Simulation summary

r2SCAN gives Mg4In4Sn [#139] a product of resistivity and electron mean free path along the least favourable axis of 11.4 ×10⁻¹⁶ Ω m².

r2SCAN predicts that Ta8W2Ru [C2/m] has a product of resistivity and electron mean free path along the least favourable axis of 11.5 ×10⁻¹⁶ Ω m².

r2SCAN predicts that ZrRh2Ag [P4/mmm] has a product of resistivity and electron mean free path along the least favourable axis of 17.7 ×10⁻¹⁶ Ω m².

r2SCAN predicts that Zr3Pd2Ga4 [#12] has a product of resistivity and electron mean free path along the least favourable axis of 30.9 ×10⁻¹⁶ Ω m².